Relaxed structures from a DFT study of Zn on Al's site near the interface of amorphous Al2O3 on amorphous In3GaZn2O8

They can include metastable forms and reference structures, such as a clean host or a free molecule. Learned potentials proposed many of the starting structures, and made any amorphous part.

A periodic cell (Al51Ga10In30O158Zn21, charge +1), relaxed in r2SCAN:
270
Lattice="11 0 0 0 11 0 0 0 26.1985" pbc="T T T"
O 0.322 10.089 0.23
In 8.283 3.538 0.338
O 7.525 9.472 0.284
In 2.555 3.709 0.659
O 5.537 7.16 0.651
Zn 6.91 0.245 0.793
Zn 3.589 0.334 0.768
O 9.276 5.167 1.045
Ga 5.736 5.264 1.062
In 3.45 7.425 1.101
In 9.395 9.127 1.093
O 5.972 3.198 1.159
O 1.315 7.798 1.198
O 3.869 5.196 1.455
In 0.119 6.068 1.459
O 9.161 2.267 1.728
Zn 0.038 2.406 1.674
O 3.283 9.682 1.746
O 3.308 2.019 1.938
Zn 1.342 9.732 1.975
O 1.035 3.945 2.338
O 9.442 7.503 2.434
O 5.87 0.113 2.456
O 0.87 0.772 2.622
O 8.872 10.533 2.604
Zn 8.468 5.73 2.715
In 5.344 2.131 2.799
O 6.539 5.632 2.785
O 3.939 7.271 3.178
Zn 4.123 5.186 3.426
Ga 2.354 1.53 3.489
Zn 8.873 2.747 3.544
Ga 10.337 0.082 3.563
O 0.571 6.52 3.649
In 4.297 9.46 3.559
O 0.249 9.43 3.673
O 7.174 1.984 3.954
O 9.433 4.514 4.049
Ga 10.195 7.747 4.144
In 7.276 10.699 4.145
O 4.719 3.526 4.247
O 3.566 0.367 4.298
In 0.649 4.441 4.344
Zn 2.321 7.132 4.298
O 6.146 8.933 4.274
O 10.05 1.521 4.632
In 6.423 6.888 4.574
O 2.66 5.296 4.839
O 1.798 2.567 4.919
O 8.542 7.136 5.048
O 2.956 8.722 5.247
Zn 1.194 9.49 5.401
O 8.861 10.166 5.581
In 6.338 2.871 5.653
O 6.854 4.996 5.73
O 10.852 8.105 5.935
Zn 4.342 0.49 6.05
O 6.383 0.51 6.002
In 8.968 5.013 6.086
In 3.195 3.869 6.152
O 0.116 4.851 6.335
O 5.151 6.906 6.284
In 9.166 1.04 6.483
Zn 1.191 1.612 6.535
O 4.535 2.361 6.646
O 8.164 2.959 6.774
In 8.886 8.415 6.87
O 1.149 10.686 6.875
Zn 0.405 6.576 7.085
In 3.894 8.259 7.135
Zn 5.859 5.483 7.34
O 10.636 2.033 7.508
O 4.314 10.301 7.617
O 2.121 2.871 7.736
O 9.376 6.432 7.684
O 1.796 7.775 7.884
O 7.17 8.737 8.009
In 6.447 10.759 8.012
O 4.182 4.719 8.09
Ga 0.933 9.479 8.229
O 8.382 0.562 8.39
In 4.003 2.549 8.714
O 10.18 9.164 8.802
O 5.959 1.716 8.926
In 7.79 2.769 8.873
O 6.825 4.829 8.919
In 0.382 3.054 9.134
Zn 8.644 5.601 9.27
O 4.371 8.032 9.254
O 9.444 3.856 9.718
Zn 2.3 7.508 9.826
O 1.82 9.661 9.85
In 6.576 8.181 9.95
In 3.959 10.114 9.87
O 3.255 1.083 9.993
In 4.828 5.204 10.082
In 9.279 0.069 10.187
O 6.08 10.227 10.189
Ga 10.169 8.053 10.347
O 10.87 1.342 10.351
O 1.855 3.758 10.396
O 8.515 7.201 10.421
O 0.546 6.906 10.613
Zn 1.502 0.44 10.673
O 4.637 3.245 10.727
Zn 5.967 1.605 10.926
O 7.965 1.663 10.881
O 3.213 6.311 11.07
O 6.027 6.499 11.17
O 9.861 9.518 11.52
Ga 3.007 2.758 11.579
In 9.223 2.942 11.894
In 1.427 5.325 11.863
O 3.743 9.548 12.007
Zn 7.893 6.382 12.154
O 2.099 1.306 12.319
In 4.498 7.482 12.312
O 10.849 4.002 12.429
O 7.95 4.529 12.592
O 5.292 1.239 12.682
O 6.253 8.599 12.661
Zn 5.497 10.357 12.817
O 2.906 4.093 12.854
O 10.013 1.389 13.288
Ga 9.917 8.976 13.303
O 8.696 7.575 13.491
Ga 0.831 1.445 13.609
In 2.447 9.473 13.637
O 0.618 8.38 13.709
O 0.905 5.671 14.018
O 3.39 7.539 13.997
Ga 5.885 2.062 14.196
O 5.674 3.906 14.226
Al 10.954 4.228 14.163
Al 7.519 4.223 14.28
O 7.701 2.416 14.434
Zn 3.837 4.48 14.394
In 7.134 8.521 14.582
O 1.299 10.948 14.565
O 0.93 2.885 14.739
O 6.336 10.469 14.661
O 9.39 9.927 14.818
Al 0.739 7.105 14.941
O 9.43 4.501 15.027
In 9.135 1.082 15.212
O 7.268 5.718 15.338
O 3.066 9.407 15.7
O 10.196 7.267 15.848
Al 3.632 7.658 15.849
O 5.234 1.589 15.914
O 4.035 5.791 15.893
Al 8.956 5.986 15.947
O 5.61 7.702 15.923
O 1.91 6.918 16.211
Al 6.127 0.079 16.285
O 2.999 3.551 16.268
Al 9.754 8.971 16.314
Al 1.817 10.536 16.262
Al 5.755 5.873 16.38
Al 1.218 2.658 16.513
O 8.067 8.473 16.621
O 10.377 2.077 16.681
Al 2.355 5.22 16.676
O 7.812 0.41 16.78
O 2.063 1.156 16.856
Al 4.526 2.886 16.945
O 0.276 9.738 16.928
O 0.627 4.349 17.01
O 5.723 4.198 17.2
Al 9.76 3.603 17.375
O 5.481 9.865 17.385
O 8.873 5.187 17.526
Al 6.518 8.294 17.485
O 8.024 2.906 17.806
O 3.84 7.779 17.848
O 6.593 6.431 17.953
Al 7.243 4.476 18.104
O 2.574 10.276 18.205
Al 7.894 1.251 18.336
Al 4.074 9.43 18.345
O 4.187 2.057 18.44
O 2.526 5.337 18.427
Al 2.526 1.155 18.697
O 1.403 2.599 18.75
Al 0.816 9.653 18.668
Al 2.691 6.994 18.933
Al 1.098 4.397 19.071
O 6.446 0.641 19.156
O 10.181 3.528 19.167
O 1.3 8.027 19.151
O 6.793 8.576 19.241
O 10.126 9.134 19.264
O 9.307 0.916 19.354
O 0.771 0.243 19.546
Al 10.864 1.883 19.519
O 0.029 5.78 19.478
Al 7.176 6.841 19.686
O 7.466 4.781 19.856
Al 9.397 5.064 19.946
Al 10.631 7.478 19.884
Al 5.049 1.594 19.958
O 8.899 6.845 20.005
O 4.499 9.404 20.136
Al 6.349 10.034 20.286
Al 9.447 10.392 20.264
O 3.318 0.932 20.39
O 3.412 6.822 20.529
O 1.862 4.313 20.837
O 5.901 6.434 20.875
O 5.867 2.881 20.964
O 7.939 10.248 21.068
O 0.42 1.949 21.254
Al 6.091 4.678 21.325
Al 4.793 7.811 21.3
O 5.529 0.408 21.372
Al 0.924 0.236 21.457
O 2.054 9.869 21.541
Al 3.77 10.541 21.471
O 9.758 4.67 21.627
Al 2.912 5.525 21.605
O 0.102 7.488 21.615
O 10.386 10.438 21.735
O 6.131 8.829 21.969
Al 1.362 3.139 22.069
O 4.318 4.62 22.218
Al 6.458 1.706 22.3
Al 1.673 8.231 22.398
Al 0.037 5.78 22.529
O 8.127 2.268 22.64
O 3.589 8.29 22.596
O 1.824 6.373 22.721
Al 7.52 9.612 22.661
O 7.133 4.862 22.832
Al 8.754 4.055 22.949
O 2.734 2.439 23.007
O 0.652 4.174 23.234
O 3.945 10.938 23.288
O 0.973 0.454 23.424
Al 10.423 10.061 23.445
Al 4.107 3.433 23.527
O 8.946 8.954 23.488
O 6.971 0.097 23.57
O 5.557 2.418 23.69
O 9.77 5.958 23.765
Al 2.609 0.881 23.87
O 0.708 8.846 23.87
O 4.962 6.436 24.114
Al 6.522 5.776 24.245
Al 4.096 7.905 24.225
Al 8.515 1.544 24.257
Al 9.199 7.431 24.433
Al 5.365 10.799 24.353
O 9.807 0.364 24.595
O 9.228 3.318 24.559
O 5.325 9.101 24.843
O 7.505 7.144 24.855
Zn 0.055 4.015 25.02
O 3.988 3.391 25.313
Al 0.5 0.638 25.407
O 2.762 8.034 25.355
O 2.329 0.59 25.544
Al 5.658 2.583 25.6
O 6.585 4.629 25.598
Al 0.978 8.432 25.64
O 7.421 1.778 25.67
O 5.152 0.763 25.838
O 10.226 7.791 25.822
Al 6.494 8.218 25.852
O 0.526 2.317 26.013
O 1.192 5.121 26.095

A periodic cell (Al51Ga10In30O158Zn21, net moment 1 μB), relaxed in r2SCAN:
270
Lattice="11 0 0 0 11 0 0 0 26.1985" pbc="T T T"
O 0.315 10.098 0.238
O 7.526 9.481 0.281
In 8.285 3.547 0.352
In 2.528 3.704 0.648
O 5.526 7.162 0.64
Zn 3.595 0.333 0.767
Zn 6.935 0.266 0.797
O 9.27 5.191 1.031
Ga 5.729 5.265 1.064
In 3.436 7.415 1.101
In 9.395 9.125 1.098
O 5.972 3.201 1.157
O 1.306 7.809 1.2
O 3.862 5.191 1.45
In 0.123 6.061 1.465
O 9.138 2.251 1.719
Zn 0.013 2.42 1.679
O 3.283 9.678 1.744
O 3.306 2.015 1.932
Zn 1.343 9.737 1.981
O 1.037 3.943 2.343
O 5.871 0.116 2.443
O 9.441 7.508 2.44
O 0.867 0.771 2.619
O 8.866 10.523 2.611
Zn 8.469 5.73 2.71
In 5.341 2.13 2.795
O 6.538 5.639 2.777
O 3.927 7.265 3.177
Zn 4.102 5.175 3.423
Ga 2.35 1.534 3.483
Zn 8.862 2.743 3.538
Ga 10.333 0.086 3.556
In 4.289 9.453 3.559
O 0.568 6.521 3.655
O 0.246 9.434 3.679
O 7.16 1.976 3.962
O 9.43 4.514 4.043
Ga 10.191 7.751 4.146
In 7.268 10.698 4.143
O 4.705 3.521 4.24
O 3.558 0.362 4.295
In 0.641 4.437 4.345
Zn 2.316 7.13 4.307
O 6.144 8.928 4.254
O 10.043 1.517 4.634
In 6.416 6.883 4.575
O 2.654 5.295 4.849
O 1.793 2.563 4.917
O 8.537 7.135 5.049
O 2.953 8.721 5.252
Zn 1.191 9.49 5.404
In 6.327 2.874 5.649
O 8.848 10.158 5.585
O 6.848 4.989 5.715
O 10.848 8.104 5.94
Zn 4.337 0.487 6.048
O 6.375 0.498 6.008
In 8.959 5.011 6.078
In 3.181 3.866 6.164
O 0.108 4.841 6.34
O 5.166 6.923 6.292
In 9.146 1.036 6.478
Zn 1.176 1.604 6.524
O 4.528 2.356 6.642
O 8.155 2.957 6.775
In 8.875 8.41 6.869
O 1.142 10.682 6.882
Zn 0.396 6.569 7.084
In 3.896 8.256 7.14
Zn 5.862 5.479 7.34
O 10.62 2.028 7.504
O 4.306 10.301 7.621
O 2.114 2.848 7.737
O 9.367 6.431 7.684
O 1.792 7.769 7.888
O 7.173 8.743 8.027
In 6.441 10.759 8.017
O 4.173 4.708 8.087
Ga 0.927 9.472 8.231
O 8.376 0.561 8.393
In 3.999 2.545 8.713
O 10.175 9.162 8.812
O 5.956 1.714 8.925
In 7.784 2.772 8.873
O 6.827 4.821 8.93
In 0.384 3.052 9.123
Zn 8.637 5.601 9.271
O 4.379 8.035 9.259
O 9.448 3.853 9.72
Zn 2.287 7.508 9.831
O 1.813 9.656 9.851
In 3.952 10.112 9.87
O 3.254 1.081 9.999
In 6.57 8.181 9.961
In 4.822 5.202 10.07
In 9.279 0.067 10.183
O 6.074 10.232 10.204
O 10.867 1.345 10.352
O 1.85 3.753 10.397
O 8.508 7.199 10.429
Ga 10.162 8.049 10.352
O 0.535 6.901 10.627
Zn 1.5 0.441 10.673
O 4.636 3.246 10.726
Zn 5.965 1.608 10.923
O 7.966 1.662 10.884
O 3.207 6.311 11.066
O 6.021 6.487 11.172
O 9.856 9.516 11.526
Ga 3.009 2.757 11.579
In 9.234 2.943 11.881
In 1.432 5.316 11.865
O 3.733 9.538 12.002
Zn 7.881 6.38 12.158
O 2.1 1.303 12.322
In 4.494 7.481 12.304
O 10.85 4 12.441
O 7.959 4.526 12.603
O 5.294 1.239 12.683
O 6.258 8.588 12.652
Zn 5.51 10.355 12.788
O 2.904 4.087 12.855
O 10.017 1.39 13.291
Ga 9.917 8.969 13.305
O 8.699 7.566 13.503
Ga 0.835 1.446 13.61
In 2.45 9.473 13.633
O 0.62 8.378 13.715
O 0.909 5.666 14.029
O 3.393 7.537 13.997
Ga 5.888 2.053 14.197
O 5.677 3.899 14.234
Al 10.959 4.223 14.173
Al 7.52 4.214 14.284
O 7.702 2.411 14.447
Zn 3.842 4.482 14.382
In 7.128 8.523 14.573
O 1.299 10.945 14.566
O 6.339 10.467 14.662
O 0.927 2.877 14.751
O 9.396 9.926 14.82
Al 0.743 7.102 14.944
O 9.437 4.493 15.047
In 9.144 1.081 15.213
O 7.27 5.71 15.342
O 3.068 9.404 15.7
Al 3.635 7.656 15.845
O 5.239 1.584 15.919
O 4.037 5.786 15.889
Al 8.957 5.989 15.948
O 10.202 7.265 15.855
O 5.613 7.697 15.921
O 1.915 6.918 16.213
Al 6.136 0.076 16.285
O 3 3.546 16.277
Al 9.756 8.969 16.312
Al 1.82 10.532 16.259
Al 5.756 5.869 16.379
Al 1.224 2.655 16.525
O 8.07 8.466 16.618
O 10.38 2.072 16.694
Al 2.358 5.217 16.673
O 7.822 0.406 16.782
O 2.068 1.15 16.856
Al 4.529 2.884 16.946
O 0.279 9.735 16.929
O 0.628 4.352 17.007
O 5.723 4.197 17.204
Al 9.764 3.61 17.365
O 5.486 9.861 17.383
O 8.874 5.193 17.531
Al 6.522 8.29 17.482
O 8.026 2.908 17.802
O 3.846 7.776 17.848
O 6.593 6.43 17.953
Al 7.246 4.477 18.104
O 2.58 10.271 18.207
Al 7.9 1.254 18.333
Al 4.08 9.427 18.344
O 4.191 2.056 18.442
O 2.529 5.337 18.424
Al 2.529 1.153 18.697
O 1.406 2.602 18.736
Al 0.822 9.653 18.669
Al 2.695 6.993 18.932
Al 1.099 4.4 19.071
O 1.304 8.026 19.148
O 6.45 0.642 19.15
O 10.185 3.531 19.16
O 6.797 8.574 19.238
O 10.132 9.136 19.266
O 9.31 0.917 19.354
O 0.777 0.248 19.537
Al 10.866 1.887 19.509
O 0.031 5.783 19.473
Al 7.179 6.84 19.687
O 7.469 4.783 19.855
Al 9.401 5.067 19.942
Al 10.634 7.478 19.88
Al 5.056 1.594 19.96
O 8.901 6.849 20.004
O 4.503 9.402 20.134
Al 6.352 10.032 20.284
Al 9.45 10.394 20.265
O 3.32 0.933 20.389
O 3.416 6.822 20.528
O 1.867 4.311 20.831
O 5.902 6.432 20.873
O 5.875 2.878 20.966
O 7.941 10.25 21.065
O 0.424 1.956 21.24
Al 6.091 4.675 21.329
Al 4.796 7.809 21.305
O 5.533 0.407 21.364
Al 0.929 0.244 21.453
O 2.054 9.869 21.528
Al 3.773 10.541 21.468
O 9.757 4.673 21.622
Al 2.912 5.523 21.599
O 0.106 7.492 21.613
O 10.39 10.445 21.732
O 6.139 8.826 21.963
Al 1.36 3.142 22.069
O 4.316 4.617 22.214
Al 6.467 1.698 22.31
Al 1.675 8.243 22.401
Al 0.036 5.775 22.529
O 8.134 2.277 22.645
O 3.589 8.299 22.595
O 1.821 6.382 22.709
Al 7.521 9.619 22.662
O 7.132 4.87 22.833
O 2.733 2.437 23.003
Al 8.758 4.076 22.956
O 0.656 4.18 23.231
O 3.95 10.941 23.278
O 0.977 0.46 23.4
Al 10.436 10.088 23.45
Al 4.105 3.43 23.526
O 8.953 8.976 23.49
O 6.958 0.1 23.557
O 5.557 2.422 23.686
O 9.757 5.972 23.749
Al 2.608 0.875 23.865
O 0.713 8.858 23.868
O 4.961 6.445 24.093
Al 6.519 5.785 24.247
Al 4.094 7.912 24.227
Al 8.544 1.585 24.268
Al 9.196 7.445 24.429
Al 5.362 10.806 24.355
O 9.826 0.393 24.601
O 9.23 3.342 24.564
O 7.5 7.159 24.848
O 5.322 9.108 24.843
Zn 0.068 4.035 25.032
O 3.985 3.393 25.309
Al 0.518 0.657 25.437
O 2.757 8.032 25.352
O 2.339 0.543 25.53
Al 5.659 2.591 25.598
O 6.578 4.636 25.597
Al 0.975 8.44 25.643
O 7.424 1.789 25.66
O 5.155 0.771 25.835
O 10.223 7.806 25.813
Al 6.49 8.228 25.856
O 0.572 2.339 26.022
O 1.203 5.161 26.093

A periodic cell (Al51Ga10In30O158Zn21, charge -1), relaxed in r2SCAN:
270
Lattice="11 0 0 0 11 0 0 0 26.1985" pbc="T T T"
O 0.313 10.091 0.235
O 7.529 9.477 0.273
In 8.282 3.55 0.354
In 2.531 3.701 0.645
O 5.525 7.163 0.629
Zn 3.6 0.327 0.764
Zn 6.947 0.266 0.788
O 9.277 5.189 1.031
O 5.984 3.198 1.147
Ga 5.733 5.268 1.057
In 3.433 7.408 1.091
In 9.397 9.112 1.09
O 1.303 7.804 1.195
O 3.869 5.184 1.445
In 0.139 6.04 1.467
O 9.139 2.247 1.711
Zn 0.014 2.414 1.68
O 3.286 9.673 1.741
O 3.308 2.009 1.927
Zn 1.345 9.732 1.976
O 1.037 3.938 2.346
O 5.878 0.117 2.429
O 9.45 7.504 2.437
O 0.871 0.764 2.615
O 8.872 10.514 2.603
Zn 8.476 5.731 2.708
In 5.347 2.126 2.784
O 6.545 5.641 2.766
O 3.925 7.255 3.166
Zn 4.104 5.167 3.421
Ga 2.352 1.532 3.484
Zn 8.859 2.743 3.53
Ga 10.335 0.081 3.553
In 4.292 9.443 3.557
O 0.573 6.511 3.657
O 0.251 9.429 3.676
O 7.161 1.971 3.958
O 9.432 4.512 4.041
Ga 10.199 7.746 4.145
In 7.272 10.699 4.141
O 4.709 3.513 4.223
O 6.158 8.92 4.219
O 3.556 0.351 4.29
In 0.644 4.421 4.35
Zn 2.321 7.118 4.306
O 10.038 1.519 4.617
In 6.422 6.882 4.573
O 1.792 2.557 4.916
O 2.66 5.287 4.854
O 8.544 7.138 5.046
O 2.97 8.703 5.246
Zn 1.206 9.48 5.393
In 6.322 2.874 5.64
O 8.855 10.164 5.585
O 6.849 4.989 5.696
O 10.857 8.099 5.939
Zn 4.326 0.485 6.048
O 6.36 0.48 5.995
In 8.956 5.006 6.076
In 3.166 3.863 6.184
O 0.106 4.827 6.343
O 5.196 6.947 6.3
In 9.159 1.052 6.477
Zn 1.197 1.569 6.536
O 4.531 2.357 6.634
O 8.143 2.957 6.767
In 8.881 8.414 6.864
O 1.238 10.642 6.884
Zn 0.397 6.56 7.082
In 3.901 8.253 7.143
Zn 5.874 5.478 7.334
O 10.637 1.925 7.551
O 4.309 10.299 7.629
O 2.132 2.841 7.742
O 9.369 6.431 7.679
O 1.801 7.747 7.894
O 7.186 8.745 8.035
In 6.437 10.757 8.01
O 4.187 4.714 8.088
Ga 0.947 9.458 8.228
O 8.363 0.55 8.386
In 4.003 2.548 8.713
O 10.19 9.163 8.811
O 5.956 1.712 8.921
In 7.791 2.768 8.865
O 6.843 4.816 8.934
In 0.394 3.024 9.095
Zn 8.649 5.594 9.269
O 4.382 8.036 9.268
O 9.462 3.847 9.711
Zn 2.3 7.493 9.831
O 1.815 9.653 9.859
In 3.951 10.116 9.872
O 3.25 1.085 10.011
In 6.577 8.183 9.965
In 4.845 5.195 10.062
In 9.293 0.064 10.157
O 6.07 10.23 10.212
O 10.854 1.362 10.413
O 1.844 3.732 10.4
O 8.519 7.196 10.429
Ga 10.173 8.046 10.351
O 0.544 6.898 10.632
Zn 1.49 0.438 10.677
O 4.645 3.242 10.729
Zn 5.974 1.613 10.921
O 7.971 1.655 10.877
O 3.219 6.295 11.067
O 6.032 6.484 11.174
O 9.861 9.514 11.522
Ga 3.012 2.736 11.569
In 9.268 2.924 11.851
In 1.442 5.296 11.858
O 3.737 9.533 12.005
Zn 7.896 6.36 12.149
O 2.11 1.282 12.334
In 4.498 7.476 12.298
O 10.857 3.999 12.447
O 7.975 4.506 12.592
O 6.263 8.585 12.649
O 5.303 1.235 12.683
Zn 5.519 10.353 12.776
O 2.906 4.063 12.855
O 10.022 1.387 13.304
Ga 9.921 8.962 13.299
O 8.704 7.558 13.495
Ga 0.842 1.435 13.616
In 2.455 9.47 13.633
O 0.624 8.371 13.711
O 0.921 5.656 14.031
O 3.399 7.533 13.993
Ga 5.891 2.048 14.198
O 5.684 3.894 14.226
Al 10.969 4.214 14.177
Al 7.532 4.202 14.274
Zn 3.846 4.47 14.376
O 7.702 2.403 14.463
In 7.134 8.517 14.566
O 1.301 10.934 14.575
O 6.346 10.462 14.66
O 0.936 2.868 14.754
O 9.4 9.915 14.818
Al 0.749 7.095 14.939
O 9.442 4.486 15.04
In 9.149 1.074 15.217
O 7.274 5.702 15.331
O 3.075 9.397 15.699
O 10.206 7.256 15.848
Al 3.639 7.647 15.841
O 5.24 1.576 15.921
O 4.04 5.777 15.882
Al 8.96 5.98 15.941
O 5.616 7.688 15.913
O 1.92 6.914 16.209
Al 6.141 0.068 16.283
O 3.005 3.539 16.279
Al 9.762 8.959 16.311
Al 1.827 10.523 16.266
Al 5.76 5.858 16.37
Al 1.231 2.65 16.529
O 8.074 8.455 16.612
O 10.386 2.065 16.696
Al 2.356 5.211 16.671
O 7.827 0.395 16.783
O 2.071 1.143 16.86
O 0.283 9.725 16.929
Al 4.529 2.873 16.952
O 0.63 4.349 16.99
O 5.726 4.187 17.198
Al 9.771 3.606 17.362
O 5.488 9.851 17.375
O 8.872 5.183 17.52
Al 6.524 8.28 17.476
O 8.03 2.899 17.797
O 3.851 7.765 17.846
O 6.593 6.422 17.943
Al 7.248 4.466 18.1
O 2.585 10.262 18.2
Al 7.902 1.246 18.333
Al 4.084 9.416 18.339
O 4.192 2.048 18.45
O 2.534 5.332 18.42
Al 2.526 1.145 18.705
O 1.414 2.608 18.733
Al 0.826 9.645 18.672
Al 2.7 6.985 18.939
O 6.451 0.633 19.144
Al 1.105 4.406 19.083
O 1.314 8.023 19.149
O 10.188 3.527 19.153
O 6.796 8.567 19.229
O 9.316 0.913 19.349
O 10.141 9.135 19.268
O 0.028 5.787 19.439
O 0.788 0.252 19.524
Al 10.87 1.887 19.504
Al 7.181 6.831 19.678
O 7.469 4.776 19.846
Al 9.408 5.074 19.926
Al 10.639 7.472 19.9
Al 5.057 1.579 19.968
O 8.898 6.848 19.983
O 4.507 9.393 20.125
Al 6.353 10.022 20.282
Al 9.454 10.391 20.262
O 3.32 0.915 20.394
O 3.421 6.814 20.534
O 1.867 4.327 20.841
O 5.907 6.423 20.865
O 5.885 2.867 20.965
O 7.944 10.247 21.056
O 0.436 1.957 21.23
Al 6.101 4.666 21.328
Al 4.803 7.8 21.299
Al 0.936 0.245 21.45
O 5.538 0.396 21.362
O 2.04 9.856 21.515
Al 3.764 10.509 21.475
O 9.77 4.688 21.6
Al 2.913 5.534 21.634
O 0.097 7.488 21.615
O 10.387 10.465 21.729
O 6.153 8.815 21.948
Al 1.349 3.154 22.072
O 4.33 4.611 22.213
Al 6.486 1.692 22.312
Al 1.654 8.208 22.381
Al 0.064 5.801 22.518
O 3.604 8.332 22.575
O 8.147 2.292 22.652
Al 7.525 9.618 22.654
O 7.141 4.878 22.831
O 1.864 6.386 22.763
O 2.728 2.448 23.006
Al 8.8 4.141 22.975
O 0.626 4.178 23.225
O 3.947 10.949 23.275
O 0.984 0.462 23.392
Al 10.441 10.086 23.441
O 6.953 0.094 23.544
Al 4.11 3.427 23.522
O 8.954 8.978 23.485
O 5.56 2.416 23.682
O 9.731 5.954 23.724
Al 2.609 0.883 23.863
O 0.714 8.86 23.865
O 4.961 6.457 24.075
Al 6.514 5.79 24.237
Al 4.083 7.918 24.21
Al 8.572 1.615 24.266
Al 5.362 10.808 24.346
Al 9.195 7.439 24.41
O 9.835 0.398 24.596
O 9.24 3.357 24.578
O 7.498 7.162 24.837
O 5.318 9.11 24.833
Zn 0.086 4.034 25.038
O 3.992 3.388 25.306
Al 0.522 0.65 25.438
O 2.76 8.042 25.35
O 2.342 0.535 25.526
O 7.432 1.789 25.648
Al 5.665 2.585 25.59
O 6.577 4.645 25.59
Al 0.974 8.432 25.633
O 5.16 0.769 25.83
O 10.221 7.796 25.796
Al 6.487 8.23 25.844
O 0.581 2.33 26.024
O 1.222 5.165 26.093
